Simulation summary

According to LDA, monoclinic Ba2Ca3Ag2(110) surface (C2/m) (d_slab = 12.6 Å) has an electronic density of states near the Fermi level (within about 0.2 eV) of 0.966 states/eV per atom.

According to r2SCAN, hexagonal PdPtGe (P63mc) has an electronic density of states near the Fermi level (within about 0.2 eV) of 0.312 states/eV per atom.